Simulation summary

TS of the ligand exchange Ti(CH₃)Br₃(g) + Al(CH₃)₃(g) → Ti(CH₃)₂Br₂(g) + Al(CH₃)₂Br(g), singlet path, step 2 of 2
functional: ωB97X-D3(BJ)
Ti-Br distance (bond that the reaction breaks): 2.83 Å
Ti-Br Mayer bond order (bond that the reaction breaks): 0.36
Al-C distance (bond that the reaction breaks): 2.48 Å
Al-C Mayer bond order (bond that the reaction breaks): 0.23
Ti-C distance (bond that the reaction forms): 2.13 Å
Ti-C Mayer bond order (bond that the reaction forms): 0.98